Calculated properties

| Compound | Case | Functional | Remark | Gallium-iodine distance in the transition-state geometry, for the bond that forms [Å] | Oxygen-hydrogen distance in the transition-state geometry, for the bond that forms [Å] | Interatomic I-H distance in the activated complex (bond cleaved by the reaction) [Å] | Interatomic O-Ga distance in the activated complex (bond cleaved by the reaction) [Å] | Minimum possible magnitude of the TS imaginary frequency [cm-1] |
|---|---|---|---|---|---|---|---|---|
| GaAs(110), with one OH on each top Ga and one H on each top As | etch step *Ga + *OH + HI(g) → *Ga-I + H2O(g) (HI turning OH into H2O), 1.35 nm² cell | r2SCAN+rVV10 | the saddle covers only a later part of the step; the surface is metastable, as it has a lower form | 3.31 | 0.99 | 2.35 | 2.01 | 42 |